DFT results

An O atom (bonded to 3 In and 1 Ga at 1.88 to 2.54 Å) in InGaZnO4 with an amorphous structure (defect-free, quenched sample 2) was studied in HSE06 on r²SCAN geometries (remark: such values missed their lab check; a learned potential made the glass), where its ¹⁷O quadrupole coupling constant (C_Q) equals 3.84 MHz.